Crystal & System & Functional & Remark & Gibbs free energy of activation ΔG‡ at 25 °C for the greatest climb from the reactants or any previously reached minimum [kJ/mol] \\
\hline
Al-As bond breaking by OH⁻(aq) in AlAs modeled as an AlCl2(H2O)-AsH2 cluster & 3 additional explicit waters, 1 M etchant, alternative (not the lowest) path, hydrolysis & ωB97M-V/C-PCM//B3LYP-D4 & this method missed its lab check; the metal has fewer neighbors than in many solids, so may react far more easily than its film; the metal may hold too few waters; ωB97M-V's barriers on metals are below measured ones & 58.0 \\